Calculated properties

## wurtzite AlN (P63mc), Au on Al's site, charge 0, spin 1, about C1 symmetry, nucleus: Al with 4 N at 1.88 to 1.90 Å, 3.12 Å from the atom with the most spin
PBEsol on HSE06 geometries results
remark: the isotropic part lacks core polarization
²⁷Al isotropic hyperfine coupling constant: -5.32 MHz
²⁷Al dipolar hyperfine coupling b (A_∥ = a_iso + 2b): 0.28 MHz